DFT results

According to r2SCAN+D3(BJ), a neutral vacancy on the N sublattice (site 2 of 5) in strontium gallium nitride (Sr3Ga3N5) (P-1, no. 2) (44-atom cell) has a net magnetic moment of the simulation cell (spin only) of 1 Bohr magnetons and a largest atomic spin magnetic moment of 0.084 Bohr magnetons.

At the PBEsol level, copper cadmium aluminum sulfide (CuCdAlS3) (Cm, no. 8) shows a ΔE_f of -0.8 eV atom⁻¹.

At the HSE06 level, the intermetallic SrAg2Zn(11-20) surface (R-3m, no. 166) (4.5 Å film) shows a work function φ of 3.5 eV.

According to r2SCAN+rVV10, LaCuIrGe2 (I-4m2) has a density of states within about 0.4 eV of the Fermi energy of 0.597 states/eV per atom.

According to r2SCAN, a neutral vacancy on the Nb sublattice in strontium calcium niobium oxide (Sr2CaNbO6) (P2_1/c, no. 14) (40-atom cell) has an avg. 1NN radial relaxation around the defect (+ outward, − inward) of -0.296 angstrom and a largest displacement magnitude among host-lattice atoms of 1.880 angstrom.

According to PBEsol+U, the (100) surface of KH2MnPO5 (Pmn21) (11.3 Å film) (remark: not the ground state) has a total magnetic moment per atom of 0.5 μ_B/atom.

According to PBEsol, the intermetallic SrRuIrGa2(100) surface (I-4m2, no. 119) (10.6 Å film) has a work function φ of 3.9 eV.

According to PBEsol, a neutral Ge interstitial in Y8Ge3PS4 (R-3m) (32-atom cell, from the pure elements) has a formation energy E_f of 1.9 eV.

According to HSE12s, a neutral W-on-Zr antisite in ZrWN2 (P-6m2) (32-atom cell) has a density of states within about 0.4 eV of the Fermi energy of 0.324 states/eV per atom.

According to HSE06, a Sb-for-Ta substitution (next to 6 C) in TaNbCN (P3m1, no. 156) (1 in 12) has a substitution energy of 7.7 eV.

At the HSE12s level, a (010) slab of copper cadmium gallium sulfide (CuCdGaS3) (Cm, no. 8) (5.7 Å film) shows a calculated direct band gap of 2.496 eV.

According to HSE06, a (100)-oriented film of nickel hafnium arsenide (NiHfAs2) (about 10 Å thick (on the ordered crystal's own axes)) has a density of states within about 0.2 eV of the Fermi energy of 0.371 states/eV per atom.

According to r2SCAN+D3(BJ), a K-for-Sr substitution in ordered Sr0.25Ca0.75O (Pm-3m, no. 221) (1 in 4) has a net magnetic moment of the simulation cell (spin only) of 1 Bohr magnetons and a largest atomic spin magnetic moment of 0.149 Bohr magnetons.

According to r2SCAN, intermetallic Fe5IrCo8 (Amm2, no. 38) has a ΔE_f of 0.0 eV atom⁻¹.

According to PET-OMat-S+D3(BJ) (machine-learned potential), a (11-20) slab of cesium lithium bismuth bromide (CsLi2BiBr6) (R-3, no. 148) (6.9 Å film) has a surface energy per unit area of 0.2 J/m^2.

At the GW (G0W0 from r2SCAN) level, ferroelectric LN (R3c, no. 161) shows a calculated max. energy gap near E_F of 5.321 eV and a calculated energy gap between occupied and unoccupied states of 5.321 eV. As measured, it has a band gap of 4.0 eV (approximate).